## pristine Cu(111), surface Cu atom (bonded to 9 Cu, and to O of the adsorbate; 0.1 Å above the adsorbate-free surface's top heavy atom; one of 2 alike) beside intact adsorbed MoO2Cl2, adsorbate coverage of 1.14 per nm²
r2SCAN ΔSCF on r2SCAN+rVV10 geometries results
remark: its lab check passed, but had no case like this; partly dissociated, with a bond stretched by over 18%; at best metastable, as a reacted form is lower
Cu 2p3/2 XPS peak position on a Fermi-referenced binding-energy scale calibrated with one measured line: 932.56 eV
binding energy offset of the copper 2p3/2 photoemission peak from the substrate's own peak: -0.24 eV
Cu 2p3/2 core-level shift excluding final-state screening, relative to the same line of the substrate: -0.32 eV
final-state contribution to the Cu 2p3/2 core-level shift relative to the substrate peak: 0.08 eV